Calculated properties

W2Mo2Se3Te5 in Pm, No. 6 by PBE+D3(BJ) → density of states within about 0.4 eV of the Fermi energy 0.305 states/eV per atom
VNbSe4 (vanadium niobium selenide) in P2/m, No. 10, atomically thin sheet, 1 layer thick by PBE+D3(BJ) → ΔEf -0.63 eV per atom
rock salt caesium chloride (0 0 1) surface in Fm-3m, No. 225, 14.2 Å thick film by r2SCAN → theoretical smallest valence-to-conduction band gap at the same k-point 5.356 eV; vs expt.: bulk CsCl (Pm-3m): band gap 8.3 eV
ZrSi3O8 (0 1 0) surface in Cmmm, No. 65, 9.5 Å thick film by PBEsol → surface energy σ 1.14 J m⁻²
SnSi2GeO8 in Pm, No. 6 by PBE → atomic volume 9.5 Å^3/atom
YAgSe2 in P3m1 by PET-OMAD-S+D3(BJ) (machine-learned potential) → elastic constant C44 8.60 GPa
InGaAl2Sb4 (indium gallium aluminum antimonide) in P1, No. 1, indium-site magnesium, 1/4 substitution by PBEsol → lattice constant a 4.378 Å, lattice parameter b 7.632 Å, lattice constant c 7.672 Å, average distance from the dopant site to its 4 nearest neighbors 2.763 Å, volumetric strain based on volume per atom -0.359 %
WMoN (tungsten molybdenum nitride) in R3m, No. 160, (11-20) slab, 7.2 Å thick film by PBEsol → avg. NN distance rNN 2.041 Å, film thickness t from the outermost nuclear positions 6.045 Å, shortest interatomic distance d_min 1.942 Å